Simulation summary

elementary step NH₃* → NH₂* + H* on the Ru(0001) surface precovered by 1.9 Me-amd nm⁻², 1.59 nm² cell, Me-amd: N,N'-dimethylacetamidinate | harmonic transition-state theory on optB88-vdW//rev-vdW-DF2 (remark: the same calculation in rev-vdW-DF2 missed its lab check on clean surfaces' barriers; any barrier to entering the layer is left out) | common logarithm of the reaction probability per surface collision from the gas phase at 300 °C, layer blocking not included -4.8
reaction Ru(dmbd)(CO)3* → Ru(CO)3* + dmbd* on Al-terminated RuAl(100) precovered with 14.9 Al per nm², 1.61 nm² cell, dmbd: 2,3-dimethylbutadiene | harmonic transition-state theory on rev-vdW-DF2 (remark: this method missed its lab check on clean surfaces' barriers; the barrier may be far too high, as the path may not begin at the reactant's lowest pose; the layer is metastable; only an estimate, as no saddle converged; may be too fast, as any rise to the separated fragments isn't counted; further bonds break past the saddle) | log10 of the reactive sticking coefficient at 300 °C -0.4
WOCl₄* → WOCl₃* + Cl* on O-precovered, Si-terminated tetragonal WSi₂(112) (12.1 O/nm²), simulation cell of 1.24 nm² in the surface plane | harmonic transition-state theory on RPBE//rev-vdW-DF2 (remark: the barrier may be far too high, as the path may not begin at the reactant's lowest pose; the surface itself rearranges; the layer rearranges into a higher form than its reference, and a lower one may exist; may include a further rebuilding of the surface; a lower path, on which other bonds change too, may exist) | common logarithm of the reaction probability per surface collision from the gas phase at 300 °C, layer blocking not included -26.5
splitting of surface-bound HCHO into surface-bound CH₂ and O on the iridium (111) surface already carrying 1.9 ethylcyclopentadienyl ligands per square nanometer, simulation cell of 1.61 nm² in the surface plane | harmonic transition-state theory on RPBE//rev-vdW-DF2 (remark: any barrier to entering the layer is left out) | common logarithm of the reaction probability per surface collision from the gas phase at 300 °C, layer blocking not included -14.7
the reaction CH3OH* → CH3O* + H* on Mo(110) precovered with 10.7 O per nm², 1.12 nm² cell | harmonic transition-state theory on rev-vdW-DF2 (remark: this method missed its lab check on clean surfaces' barriers; the layer has a lower arrangement that the search missed; any barrier to entering the layer is left out) | common logarithm of the reaction probability per surface collision from the gas phase at 300 °C, layer blocking not included -0.1
O loss from MoO₂Cl₂* to give MoOCl₂* and O* on the Si-terminated (110) facet of Mo₃Si already carrying 7.4 Cl adatoms per nm², simulation cell of 1.35 nm² in the surface plane | harmonic transition-state theory on r2SCAN+rVV10//rev-vdW-DF2 (remark: the same calculation in rev-vdW-DF2 missed its lab check on clean surfaces' barriers; the layer rearranges into a higher form than its reference, and a lower one may exist; any barrier to entering the layer is left out; may be too fast, as any rise to the separated fragments isn't counted) | common logarithm of the reaction probability per surface collision from the gas phase at 300 °C, layer blocking not included 0.0
reaction MoH2Cp2* → MoH2(cyclo[CCHCHCHCH])(Cp)* + H* on Si-terminated tetragonal MoSi2(112) precovered with 6.1 Cl per nm², simulation cell of 1.65 nm² in the surface plane | harmonic transition-state theory on RPBE//rev-vdW-DF2 (remark: the surface itself rearranges; the layer rearranges into a higher form than its reference, and a lower one may exist; the search may have missed a lower arrangement of the layer; may include a further rebuilding of the surface; may be too fast, as any rise to the separated fragments isn't counted) | common logarithm of the reaction probability per surface collision from the gas phase at 300 °C, layer blocking not included -38.4
elementary step HCOOH* → HCOO* + H* on the Rh(111) surface precovered by 2.5 Me-amd nm⁻², 1.57 nm² cell, Me-amd: N,N'-dimethylacetamidinate | harmonic transition-state theory on RPBE//rev-vdW-DF2 (remark: any barrier to entering the layer is left out) | common logarithm of the reaction probability per surface collision from the gas phase at 300 °C, layer blocking not included -7.4
H loss from SiH₂I₂* to give SiHI₂* and H* on the Si-terminated (101̄2) facet of TaSi₂ already carrying 7.9 Br adatoms per nm², simulation cell of 1.53 nm² in the surface plane | harmonic transition-state theory on rev-vdW-DF2 (remark: this method missed its lab check on clean surfaces' barriers; the layer has a lower arrangement that the search missed; the surface itself rearranges; the layer rearranges into a higher form than its reference, and a lower one may exist; may include a further rebuilding of the surface; the barrier may be far too high, as the top wasn't joined to the reactant; no saddle, as the path falls straight to the products) | common logarithm of the reaction probability per surface collision from the gas phase at 300 °C, layer blocking not included -18.7
SiH₄(ads) → SiH₃(ads) + H(ads) on NiSi₂(111) (Si termination, Si precoverage 15.6 nm⁻²), simulation cell of 1.15 nm² in the surface plane | harmonic transition-state theory on RPBE//rev-vdW-DF2 | log10 of the reactive sticking coefficient at 300 °C -11.4
reaction Co(tmeda)Cl2* → Co(CH3N(CH3)CH2CHN(CH3)CH3)Cl2* + H* on Si-terminated CoSi2(111) precovered with 6.1 Co per nm², 1.49 nm² cell, tmeda: tetramethylethylenediamine | harmonic transition-state theory on rev-vdW-DF2 (remark: this method missed its lab check on clean surfaces' barriers; the barrier may be too high, as the path starts above the reactants' lowest state; may be too fast, as any rise to the separated fragments isn't counted) | log10 of the reactive sticking coefficient at 300 °C 0.0
surface reaction Nb(CH₃)₃Cl₂* → Nb(CH₃)₃Cl* + Cl* over Si-terminated NbSi₂(101̄2) with a preadsorbed Cl density of 7.8 per nm², simulation cell of 1.53 nm² in the surface plane | harmonic transition-state theory on rev-vdW-DF2 (remark: this method missed its lab check on clean surfaces' barriers; the layer has a lower arrangement that the search missed; the surface itself rearranges; the layer rearranges into a higher form than its reference, and a lower one may exist; may be too fast, as any rise to the separated fragments isn't counted) | common logarithm of the reaction probability per surface collision from the gas phase at 300 °C, layer blocking not included -33.8
SiH₃N(CH₃)₂* → SiH₂N(CH₃)₂* + H* on the Ni-terminated (100) surface of δ-Ni₂Si (b < a < c setting) with 2.9 PF₃/nm² preadsorbed, simulation cell of 1.05 nm² in the surface plane | harmonic transition-state theory on r2SCAN+rVV10//rev-vdW-DF2 (remark: the same calculation in rev-vdW-DF2 missed its lab check on clean surfaces' barriers; the layer rearranges into a higher form than its reference, and a lower one may exist; may be too fast, as any rise to the separated fragments isn't counted) | common logarithm of the reaction probability per surface collision from the gas phase at 300 °C, layer blocking not included 0.0
reaction Ti(N(CH3)2)3(Cp)* → Ti(N(CH3)2)3* + (Cp)* on Si-terminated C54-TiSi2(111) precovered with 4.4 I per nm², simulation cell of 1.82 nm² in the surface plane | harmonic transition-state theory on RPBE//rev-vdW-DF2 (remark: the layer rearranges into a higher form than its reference, and a lower one may exist; only an estimate, as no saddle converged; may be too fast, as any rise to the separated fragments isn't counted) | common logarithm of the reaction probability per surface collision from the gas phase at 300 °C, layer blocking not included -38.7
reaction NiCp(NO)* → Ni(Cp)* + NO* on Al/Ni-terminated NiAl(110) precovered with 3.0 (Cp) per nm², simulation cell of 1.64 nm² in the surface plane | harmonic transition-state theory on r2SCAN+rVV10//rev-vdW-DF2 (remark: the same calculation in rev-vdW-DF2 missed its lab check on clean surfaces' barriers; any barrier to entering the layer is left out; may be too fast, as any rise to the separated fragments isn't counted) | common logarithm of the reaction probability per surface collision from the gas phase at 300 °C, layer blocking not included 0.0
reaction Sc(Me-amd)Cp2* → Sc(cyclo[CCHCHCHCH])(Me-amd)(Cp)* + H* on Al/Sc-terminated Al3Sc(111) precovered with 2.0 (Cp) per nm², 2.03 nm² cell, Me-amd: N,N'-dimethylacetamidinate | harmonic transition-state theory on optB88-vdW//rev-vdW-DF2 (remark: the same calculation in rev-vdW-DF2 missed its lab check on clean surfaces' barriers; any barrier to entering the layer is left out; may be too fast, as any rise to the separated fragments isn't counted) | common logarithm of the reaction probability per surface collision from the gas phase at 300 °C, layer blocking not included -5.2